Relaxed structures from a DFT study of O3 adsorbed on Ru(0001) precovered with 5.9 Cl per nm²

They can include metastable forms and reference structures, such as a clean host or a free molecule. Learned potentials proposed many of the starting structures, and made any amorphous part.

A slab (Cl6O3Ru64), relaxed in rev-vdW-DF2 with the first 32 atoms held:
73
Lattice="10.8425 0 0 -5.4212 9.3898 0 0 0 22.5" pbc="T T F"
Ru 0 1.565 6
Ru 2.711 1.565 6
Ru 5.421 1.565 6
Ru 8.132 1.565 6
Ru -1.355 3.912 6
Ru 1.355 3.912 6
Ru 4.066 3.912 6
Ru 6.777 3.912 6
Ru -2.711 6.26 6
Ru 0 6.26 6
Ru 2.711 6.26 6
Ru 5.421 6.26 6
Ru -4.066 8.607 6
Ru -1.355 8.607 6
Ru 1.355 8.607 6
Ru 4.066 8.607 6
Ru 1.355 0.783 8.138
Ru 4.066 0.783 8.138
Ru 6.777 0.783 8.138
Ru 9.487 0.783 8.138
Ru 0 3.13 8.138
Ru 2.711 3.13 8.138
Ru 5.421 3.13 8.138
Ru 8.132 3.13 8.138
Ru -1.355 5.477 8.138
Ru 1.355 5.477 8.138
Ru 4.066 5.477 8.138
Ru 6.777 5.477 8.138
Ru -2.711 7.825 8.138
Ru 0 7.825 8.138
Ru 2.711 7.825 8.138
Ru 5.421 7.825 8.138
Ru 0.003 1.567 10.276
Ru 2.706 1.579 10.279
Ru 5.44 1.572 10.265
Ru 8.13 1.558 10.267
Ru -1.355 3.914 10.269
Ru 1.36 3.914 10.276
Ru 4.074 3.904 10.277
Ru 6.787 3.927 10.268
Ru -2.707 6.266 10.286
Ru 0.001 6.259 10.273
Ru 2.707 6.257 10.263
Ru 5.437 6.252 10.259
Ru -4.058 8.612 10.267
Ru -1.355 8.596 10.272
Ru 1.353 8.607 10.257
Ru 4.074 8.607 10.266
Ru 1.355 0.748 12.335
Ru 6.776 0.734 12.325
Ru 4.082 0.813 12.289
Ru 9.481 0.807 12.321
Ru 0.011 3.139 12.332
Ru 5.427 3.119 12.317
Ru 8.133 3.082 12.316
Ru 1.354 5.471 12.319
Ru 4.079 5.504 12.306
Ru 0.029 7.843 12.321
Ru 2.718 7.815 12.31
Ru 5.411 7.81 12.306
Ru -2.736 7.872 12.332
Ru 2.718 3.152 12.373
Ru -1.378 5.492 12.367
Ru 6.804 5.471 12.378
Cl 9.138 2.116 14.335
Cl 4.277 2.349 14.295
Cl 1.292 4.135 14.314
O 6.939 5.411 14.329
O -1.531 5.632 14.319
Cl 4.097 6.974 14.263
Cl 0.858 8.85 14.367
Cl -3.442 9.001 14.386
O -2.705 5.449 15.068

A slab (Cl6O3Ru64), relaxed in rev-vdW-DF2 with the first 32 atoms held:
73
Lattice="10.8425 0 0 -5.4212 9.3898 0 0 0 22.5" pbc="T T F"
Ru 0 1.565 6
Ru 2.711 1.565 6
Ru 5.421 1.565 6
Ru 8.132 1.565 6
Ru -1.355 3.912 6
Ru 1.355 3.912 6
Ru 4.066 3.912 6
Ru 6.777 3.912 6
Ru -2.711 6.26 6
Ru 0 6.26 6
Ru 2.711 6.26 6
Ru 5.421 6.26 6
Ru -4.066 8.607 6
Ru -1.355 8.607 6
Ru 1.355 8.607 6
Ru 4.066 8.607 6
Ru 1.355 0.783 8.138
Ru 4.066 0.783 8.138
Ru 6.777 0.783 8.138
Ru 9.487 0.783 8.138
Ru 0 3.13 8.138
Ru 2.711 3.13 8.138
Ru 5.421 3.13 8.138
Ru 8.132 3.13 8.138
Ru -1.355 5.477 8.138
Ru 1.355 5.477 8.138
Ru 4.066 5.477 8.138
Ru 6.777 5.477 8.138
Ru -2.711 7.825 8.138
Ru 0 7.825 8.138
Ru 2.711 7.825 8.138
Ru 5.421 7.825 8.138
Ru -1.347 3.918 10.249
Ru 2.709 1.547 10.282
Ru 0.006 1.562 10.261
Ru 5.428 1.56 10.25
Ru 8.14 1.561 10.252
Ru 1.356 3.889 10.272
Ru 4.073 3.906 10.255
Ru 6.79 3.925 10.26
Ru -2.7 6.253 10.286
Ru -0.015 6.273 10.295
Ru 2.722 6.266 10.265
Ru 5.439 6.261 10.272
Ru -4.062 8.624 10.276
Ru -1.345 8.602 10.284
Ru 1.359 8.601 10.253
Ru 4.078 8.611 10.268
Ru 4.077 0.827 12.335
Ru 6.773 0.787 12.299
Ru 9.508 0.772 12.303
Ru 2.728 3.147 12.314
Ru 5.45 3.118 12.302
Ru 8.12 3.142 12.299
Ru -0.027 3.155 12.306
Ru 1.41 5.445 12.292
Ru 4.059 5.452 12.307
Ru 6.739 5.479 12.344
Ru 2.691 7.842 12.308
Ru 5.427 7.762 12.334
Ru -2.727 7.898 12.422
Ru 1.338 0.742 12.484
Ru -1.353 5.394 12.454
Ru 0.093 7.858 12.459
O -1.35 7.036 13.57
O -2.959 9.252 14.073
O 3.692 0.57 14.25
Cl 6.733 2.39 14.255
Cl 2.769 4.611 14.266
Cl -0.294 0.698 14.416
Cl -0.7 4.13 14.426
Cl 6.031 6.513 14.396
Cl 1.589 7.975 14.427

A slab (Cl6O3Ru64), relaxed in rev-vdW-DF2 with the first 32 atoms held:
73
Lattice="10.8425 0 0 -5.4212 9.3898 0 0 0 22.5" pbc="T T F"
Ru 0 1.565 6
Ru 2.711 1.565 6
Ru 5.421 1.565 6
Ru 8.132 1.565 6
Ru -1.355 3.912 6
Ru 1.355 3.912 6
Ru 4.066 3.912 6
Ru 6.777 3.912 6
Ru -2.711 6.26 6
Ru 0 6.26 6
Ru 2.711 6.26 6
Ru 5.421 6.26 6
Ru -4.066 8.607 6
Ru -1.355 8.607 6
Ru 1.355 8.607 6
Ru 4.066 8.607 6
Ru 1.355 0.783 8.138
Ru 4.066 0.783 8.138
Ru 6.777 0.783 8.138
Ru 9.487 0.783 8.138
Ru 0 3.13 8.138
Ru 2.711 3.13 8.138
Ru 5.421 3.13 8.138
Ru 8.132 3.13 8.138
Ru -1.355 5.477 8.138
Ru 1.355 5.477 8.138
Ru 4.066 5.477 8.138
Ru 6.777 5.477 8.138
Ru -2.711 7.825 8.138
Ru 0 7.825 8.138
Ru 2.711 7.825 8.138
Ru 5.421 7.825 8.138
Ru -1.347 3.918 10.248
Ru 2.71 1.547 10.282
Ru 0.006 1.562 10.261
Ru 5.428 1.56 10.25
Ru 8.14 1.561 10.252
Ru 1.356 3.889 10.272
Ru 4.073 3.906 10.255
Ru 6.79 3.925 10.26
Ru -2.7 6.253 10.286
Ru -0.015 6.274 10.295
Ru 2.722 6.266 10.265
Ru 5.439 6.261 10.272
Ru -4.062 8.624 10.276
Ru -1.344 8.602 10.284
Ru 1.36 8.601 10.253
Ru 4.078 8.611 10.268
Ru 4.078 0.827 12.335
Ru 6.773 0.788 12.299
Ru 9.509 0.772 12.303
Ru 2.728 3.147 12.314
Ru 5.451 3.118 12.301
Ru 8.121 3.142 12.299
Ru -0.027 3.155 12.306
Ru 1.411 5.445 12.291
Ru 4.06 5.452 12.307
Ru 6.74 5.48 12.344
Ru 2.692 7.842 12.308
Ru 5.428 7.763 12.334
Ru -2.726 7.899 12.422
Ru 1.339 0.743 12.483
Ru -1.352 5.394 12.454
Ru 0.093 7.858 12.459
O -1.35 7.036 13.569
O -2.958 9.251 14.072
O 3.692 0.568 14.25
Cl 6.734 2.39 14.255
Cl 2.768 4.61 14.267
Cl -0.294 0.7 14.415
Cl -0.699 4.131 14.426
Cl 6.026 6.509 14.396
Cl 1.589 7.975 14.427
